Calculated properties

According to a thermal average over PBEsol's bands (fitted to HSE06's, with spin-orbit coupling), CdBe5Se6 (space group P31m, No. 157) (carriers: holes) has a holes' conductivity mass on HSE06's bands of 0.560 mₑ.